DFT results

SrMn3S4 (space group P3_121) was studied in r²SCAN (remark: the magnetic order is undecided), where its magnetization M equals 0.2 μB/atom. Within r²SCAN, LaMgSi2 (space group Cmcm) is found to have a magnetization M of 0.0 μB/atom. VAu2N (space group Pm) was studied in r²SCAN, where its magnetization M equals 0.0 μB/atom. Within r2SCAN+U+rVV10, CrSnF7 (space group P2_1/c) is found to have a magnetization M of 0.0 μB/atom. TaNb2Te5 (space group C2/m) was studied in rev-vdW-DF2, where its magnetization M equals 0.0 μB/atom. Cu8Bi (space group I4/mmm) was studied in r²SCAN, where its magnetization M equals 0.0 μB/atom. NbVCo (space group Imma) was studied in GGA-PBEsol, where its magnetization M equals 0.0 μB/atom. Within r²SCAN, Sc3NbN4 (space group I4/mmm) is found to have a magnetization M of 0.0 μB/atom. FeSi2B12 (space group Pnma) was studied in r²SCAN, where its magnetization M equals 0.0 μB/atom. Within r2SCAN+U, Lu3Cu8O16 (space group P-4) is found to have a magnetization M of 0.0 μB/atom. FeWO4Cl (space group P4/nmm) was studied in r2SCAN+U+rVV10, where its magnetization M equals 0.0 μB/atom. Within r²SCAN, Sr4TaP (space group P-3m1) (remark: the magnetic order is undecided) is found to have a magnetization M of 0.1 μB/atom. Pt2ScInTe5 (space group C2/m) was studied in r2SCAN+rVV10, where its magnetization M equals 0.0 μB/atom. cubic boracite Mg3B7O13Cl was studied in r²SCAN, where its magnetization M equals 0.0 μB/atom. Within r²SCAN, K4TiSiF12 (space group P-3m1) is found to have a magnetization M of 0.0 μB/atom. GeV2S7 (space group P-1) was studied in r2SCAN+rVV10 (remark: the magnetic order is undecided), where its magnetization M equals 0.2 μB/atom. Within r²SCAN, Nb2V5O10 (space group P-1) is found to have a magnetization M of 0.0 μB/atom. Mg3Fe3SnGe2 (space group Pmmn) was studied in r²SCAN (remark: the magnetic order is undecided), where its magnetization M equals 0.9 μB/atom. MnRu2Se5 (space group Pmn2_1) was studied in r2SCAN+rVV10, where its magnetization M equals 0.0 μB/atom. V5MnNi2 (space group P-4m2) was studied in r²SCAN, where its magnetization M equals 0.0 μB/atom. Ti6Ge (space group P-6m2) was studied in r²SCAN, where its magnetization M equals 0.0 μB/atom. (CH4ON2)2(As4O6) (space group P-4m2) was studied in HSE06+D3, where its magnetization M equals 0.0 μB/atom. Within r2SCAN+rVV10, RuIr2O7 (space group P2_12_12) is found to have a magnetization M of 0.0 μB/atom. Within r2SCAN+rVV10, ScZrPS6 (space group C2/c) is found to have a magnetization M of 0.0 μB/atom.